Computed values

Formula & Symmetry & Theory & ΔEf [eV atom⁻¹] & measured \\
\hline
LiH2PO4 & Pna21 & r²SCAN & -1.96 & formation enthalpy = -1586.6 kJ/mol (298 K) \\
KPtBi2 & R3m & r²SCAN & -0.39 & - \\
Ba3Zr2S7 & I4/mmm, no. 139 & r²SCAN & -2.19 & - \\
Fe2CoAl4 & I4/mmm, no. 139 & r²SCAN & -0.21 & - \\
La8GeAs5 & I-4, no. 82 & r2SCAN+rVV10 & -1.46 & - \\
Zn2GeSiP4 & I-4 & r²SCAN & -0.35 & - \\
Ti3GaN & Cmcm, no. 63 & r²SCAN & -1.18 & - \\
GaSnO3 & P-31m & r²SCAN & -1.74 & - \\
Fe3Co4 & I4/mmm & r²SCAN & -0.19 & - \\
Mo5As4 & I4/m & r²SCAN & -0.32 & - \\
Co25Al4 & I-43m, no. 217 & r²SCAN & -0.07 & - \\
anti-K2NiF4-type Ba4Sb2O & - & r²SCAN & -1.79 & - \\
NiRh & P4/mmm & r²SCAN & 0.04 & - \\
BaCo2Al9 & P6/mmm, no. 191 & r²SCAN & -0.42 & - \\
Sr2Nb5O9 & P4/mmm, no. 123 & r²SCAN & -2.79 & - \\
Ti3PbC2 & P63/mmc, no. 194 & r²SCAN & -0.81 & - \\